DFT results

## MnCo5Ga2 in P4/mmm, (112) surface, slab: large
RPBE results
energy of hydrogen adsorption with the revised Perdew–Burke–Ernzerhof (RPBE) functional: -0.63 eV
energy of sulfur adsorption with the revised Perdew–Burke–Ernzerhof (RPBE) functional: -1.75 eV
RPBE adsorption energy difference E_ads(H) − E_ads(S): 1.12 eV

## Heusler Co2FeSn in Fm-3m, (110) surface
RPBE results
energy of hydrogen adsorption with the revised Perdew–Burke–Ernzerhof (RPBE) functional: -0.559 eV

## Fe₆Sn₂₃ intermetallic in Fm3̄m, (1 1 1) slab
RPBE results
energy of hydrogen adsorption with the revised Perdew–Burke–Ernzerhof (RPBE) functional: 0.06 eV
*CH₃ adsorption energy ΔE from RPBE: 0.97 eV
energy of adsorption of H minus that of CH₃ using the Hammer–Hansen–Nørskov revised PBE (RPBE) functional: -0.91 eV

## W2Si in Fddd
RPBE results
energy of hydrogen adsorption with the revised Perdew–Burke–Ernzerhof (RPBE) functional: -0.67 eV
*OH adsorption energy ΔE from RPBE: -1.175 eV
energy of adsorption of H minus that of OH using the Hammer–Hansen–Nørskov revised PBE (RPBE) functional: 0.51 eV

## MnFe₂Sn₃ intermetallic in Cmmm, (0 0 1) slab
RPBE results
energy of hydrogen adsorption with the revised Perdew–Burke–Ernzerhof (RPBE) functional: -0.73 eV
*OH adsorption energy ΔE from RPBE: -0.30 eV
energy of adsorption of H minus that of OH using the Hammer–Hansen–Nørskov revised PBE (RPBE) functional: -0.43 eV

## LiMg₂Ga intermetallic in Fm3̄m, (1 1 0) slab
RPBE results
energy of hydrogen adsorption with the revised Perdew–Burke–Ernzerhof (RPBE) functional: -0.28 eV

## zirconium copper silicide (ZrCu₆Si₂) in P4/mmm, (1 1 2) slab
RPBE results
energy of hydrogen adsorption with the revised Perdew–Burke–Ernzerhof (RPBE) functional: -0.209 eV

## praseodymium nickel boride (PrNi₄B) in P6/mmm, (0001) slab
RPBE results
energy of hydrogen adsorption with the revised Perdew–Burke–Ernzerhof (RPBE) functional: -0.73 eV

## potassium praseodymium cadmium telluride (KPrCdTe₃) in Cmcm, (0 1 0) slab
RPBE results
remark: relaxed again to a b axis 8% longer than its try's
energy of hydrogen adsorption with the revised Perdew–Burke–Ernzerhof (RPBE) functional: 1.61 eV

## (1 0 0)-oriented II-Ni₄Nb₂O₉ surface
RPBE results
energy of hydrogen adsorption with the revised Perdew–Burke–Ernzerhof (RPBE) functional: -0.62 eV
energy of sulfur adsorption with the revised Perdew–Burke–Ernzerhof (RPBE) functional: 0.57 eV
RPBE adsorption energy difference E_ads(H) − E_ads(S): -1.19 eV

## strontium cobalt gallium silicide (Sr₂Co₄GaSi₃) in P4mm, (0 0 1) slab
RPBE results
energy of hydrogen adsorption with the revised Perdew–Burke–Ernzerhof (RPBE) functional: -0.19 eV

## magnesium vanadium oxide (MgVO₃) in Cmcm, (1 1 1) slab
RPBE results
energy of hydrogen adsorption with the revised Perdew–Burke–Ernzerhof (RPBE) functional: 0.20 eV

## Sc₃SiSe₂ in Immm
RPBE results
energy of hydrogen adsorption with the revised Perdew–Burke–Ernzerhof (RPBE) functional: 0.11 eV
*NH₂ adsorption energy ΔE from RPBE: -0.04 eV

## CaPtBi₂ intermetallic in P4/nmm, (1 0 1) slab
RPBE results
energy of hydrogen adsorption with the revised Perdew–Burke–Ernzerhof (RPBE) functional: -0.122 eV
*CO adsorption energy ΔE from RPBE: -0.87 eV
energy of adsorption of H minus that of CO using the Hammer–Hansen–Nørskov revised PBE (RPBE) functional: 0.75 eV

## (1 0 1)-oriented L10 FePt surface
RPBE results
energy of hydrogen adsorption with the revised Perdew–Burke–Ernzerhof (RPBE) functional: -0.34 eV

## Ta₂Nb₃Mo₂ intermetallic in R3̄m
RPBE results
energy of hydrogen adsorption with the revised Perdew–Burke–Ernzerhof (RPBE) functional: -0.816 eV

## Dy₂ThGa₄ intermetallic in Immm, (0 0 1) slab
RPBE results
energy of hydrogen adsorption with the revised Perdew–Burke–Ernzerhof (RPBE) functional: -0.21 eV
*OH adsorption energy ΔE from RPBE: -1.52 eV
energy of adsorption of H minus that of OH using the Hammer–Hansen–Nørskov revised PBE (RPBE) functional: 1.31 eV

## BaPbOTe in Pnma, (001) surface
RPBE results
remark: relaxed again to a volume 13% larger than its try's
energy of hydrogen adsorption with the revised Perdew–Burke–Ernzerhof (RPBE) functional: 0.17 eV

## MoRu₆Ga₅ intermetallic in Cmmm, (0 1 0) slab
RPBE results
energy of hydrogen adsorption with the revised Perdew–Burke–Ernzerhof (RPBE) functional: -0.22 eV
energy of sulfur adsorption with the revised Perdew–Burke–Ernzerhof (RPBE) functional: -1.256 eV
RPBE adsorption energy difference E_ads(H) − E_ads(S): 1.03 eV

## PdAl intermetallic in R3̄, (112̄0) slab
RPBE results
energy of hydrogen adsorption with the revised Perdew–Burke–Ernzerhof (RPBE) functional: -0.037 eV
*CO adsorption energy ΔE from RPBE: -0.83 eV
energy of adsorption of H minus that of CO using the Hammer–Hansen–Nørskov revised PBE (RPBE) functional: 0.79 eV

## Sc₂Fe₃Al intermetallic in P6₃/mmc, (0001) slab
RPBE results
energy of hydrogen adsorption with the revised Perdew–Burke–Ernzerhof (RPBE) functional: -0.56 eV
*OH adsorption energy ΔE from RPBE: -1.69 eV
energy of adsorption of H minus that of OH using the Hammer–Hansen–Nørskov revised PBE (RPBE) functional: 1.14 eV

## (1 5 1)-oriented FeSiB surface in Cmcm, slab: large
RPBE results
energy of hydrogen adsorption with the revised Perdew–Burke–Ernzerhof (RPBE) functional: -0.05 eV

## magnesium zinc nitride (Mg₃ZnN) in Pm3̄m, (1 0 0) slab
RPBE results
energy of hydrogen adsorption with the revised Perdew–Burke–Ernzerhof (RPBE) functional: -0.43 eV

## niobium aluminum carbide (Nb₃Al₂C) in P4₁32, (1 1 0) slab
RPBE results
energy of hydrogen adsorption with the revised Perdew–Burke–Ernzerhof (RPBE) functional: -0.85 eV

## (0001)-oriented α2-Ti₃Al surface
RPBE results
energy of hydrogen adsorption with the revised Perdew–Burke–Ernzerhof (RPBE) functional: -1.10 eV
*OH adsorption energy ΔE from RPBE: -2.29 eV
energy of adsorption of H minus that of OH using the Hammer–Hansen–Nørskov revised PBE (RPBE) functional: 1.19 eV

## Dy5S4 in R-3m, (10-110) surface
RPBE results
energy of hydrogen adsorption with the revised Perdew–Burke–Ernzerhof (RPBE) functional: -0.60 eV

## NbRh in P4/mmm, (101) surface, slab: large
RPBE results
energy of hydrogen adsorption with the revised Perdew–Burke–Ernzerhof (RPBE) functional: -0.70 eV
energy of nitrogen adsorption with the revised Perdew–Burke–Ernzerhof (RPBE) functional: -1.66 eV
RPBE adsorption energy difference E_ads(H) − E_ads(N): 0.957 eV

## zirconium nickel oxide (Zr₃NiO) in Cmcm, (0 1 0) slab
RPBE results
energy of hydrogen adsorption with the revised Perdew–Burke–Ernzerhof (RPBE) functional: -1.02 eV

## (1 0 0)-oriented tetragonal LaVO₄ surface in I4₁/amd
RPBE results
energy of hydrogen adsorption with the revised Perdew–Burke–Ernzerhof (RPBE) functional: 0.60 eV

## indium titanium nitride (InTi₃N₂) in P6₃/mmc, (101̄0) slab
RPBE results
energy of hydrogen adsorption with the revised Perdew–Burke–Ernzerhof (RPBE) functional: -0.376 eV

## (1 0 0)-oriented Ag₂CdGeTe₂S₂ surface in C2
RPBE results
remark: relaxed again to a volume 10% larger than its try's
energy of hydrogen adsorption with the revised Perdew–Burke–Ernzerhof (RPBE) functional: 0.89 eV

## BaPd₂Zn₂ intermetallic in I4/mmm, (1 0 3) slab
RPBE results
energy of hydrogen adsorption with the revised Perdew–Burke–Ernzerhof (RPBE) functional: -0.31 eV